AlYSi2O7 in C2 by MACE-MPA-0 (machine-learned potential) (remark: without LO-TO splitting) → highest phonon wavenumber at q = 0 (without LO–TO splitting) 950 1/cm
pyrargyrite (Ag3SbS3) by hybrid DFT (HSE06) → calculated E_gap 1.7 eV; vs experiment: band gap 1.77 eV (single crystal, thermal gap from intrinsic conductivity, conductivity vs temperature)
C15 Al2Ca, pressurized to 0.5 GPa by LAK → calculated E_gap 0.0 eV
rock-salt YAs by DFT-PBE → unit-cell parameter a 5.826 angstrom, calculated density 5.502 g/cc, average nearest-neighbour interatomic distance 2.913 angstrom; vs experiment: a = 5.786 Å (NaCl type), density 5.59 g/cm³ (298 K)
Ag3In3SnSb in Pmm2 by DFT-PBEsol → enthalpy of formation 0.1 eV/atom
Sn4TaS10 in P-3m1, uniaxial [1-100] strain of +1.6% by rVV10 → unit-cell parameter a 3.715 angstrom, cell length c 29.19 angstrom, calculated density 4.693 g/cc, average nearest-neighbour interatomic distance 2.594 angstrom, shortest center-to-vertex distance in the S coordination polyhedron 2.552 angstrom, longest S–neighbour distance in the first coordination sphere 2.628 angstrom
ordered W0.5Mo0.5O3 in Pmm2, uniaxial [001] strain of +1.5% by MS2 (remark: doubtful) → electron band mass 0.24 m_0
GaAuTe2 in P-6m2 by DFT (LDA) → enthalpy of formation 0.2 eV/atom
KRbH4N2 in Pm, uniaxial [100] strain of -1.5% by PBE+D3(BJ) → electron band mass 0.41 m_0
Al3FeSc2 in R-3m by r²SCAN+rVV10 → magnetization M 0.3 μB/atom
Hg2SbI in P-6m2, pressurized to 0.5 GPa by PBEsol+SOC → calculated E_gap 0.0 eV
VInO3 in R3c, uniaxial [0001] strain of -3.6% by WC → magnetization M 0.4 μB/atom
H4SnN2F2 in C2/m, +0.75% shear strain between [001] and [010] by r²SCAN+D3(BJ) → average nearest-neighbour interatomic distance 1.310 angstrom, shortest center-to-vertex distance in the Sn coordination polyhedron 2.021 angstrom, longest Sn–neighbour distance in the first coordination sphere 2.151 angstrom
In3PAs2 in P3m1 by PBE+D3 → V/N 28 Å³ per atom
SiSe2 in Ibam by GW (G0W0@PBE) → calculated direct band gap 3.136 eV
Zn6PAs3 in R-3m by PBE+D3(BJ) (remark: doubtful) → density of states within about 0.2 eV of the Fermi energy 0.194 states/eV per atom
ZnSiN2 in P3m1 by SCAN → electron band mass 0.23 m_0
SnGe in P3m1 by DFT-PBE → Voigt–Reuss–Hill shear modulus 24.84 GPa, VRH-averaged elastic modulus E 62.87 GPa, elastic constant C11 76.60 GPa, elastic constant C12 29.78 GPa, elastic constant C13 24.52 GPa, elastic constant C33 92.50 GPa
SnPbSSe in R3m, pressurized to 2 GPa by DFT (r2SCAN) → V/N 26 Å³ per atom
Au3CsSe2 in P-3m1, under biaxial strain of -0.75% in the (10-10) plane by HSE06@PBE → calculated direct band gap 2.423 eV
Al2O3 in R3m by TPSS → calculated E_gap 4.4 eV; vs experiment: Al2O3 (phase not stated): band gap 8.8 eV (direct)
ordered Hf0.25Zr0.75N in C2/m, uniaxial [100] strain of +1.2% by PET-OMat-S (machine-learned potential) → energy difference ΔE with respect to the unstrained lattice 1.605 meV/atom, stress along the uniaxial loading direction (positive for tension) 3.530 GPa
In in P6/mmm by PW91 → density of states within about 0.2 eV of the Fermi energy 0.566 states/eV per atom, mean carrier speed at the Fermi energy 13.21 10⁵ m/s
TaTiO4 in I-4m2, uniaxial [100] strain of +2% by DFT-PBE → cell length c 9.779 angstrom, calculated density 6.379 g/cc, average nearest-neighbour interatomic distance 1.994 angstrom, shortest center-to-vertex distance in the O coordination polyhedron 1.975 angstrom, longest O–neighbour distance in the first coordination sphere 2.126 angstrom, mean transverse strain ε_trans -1.061 %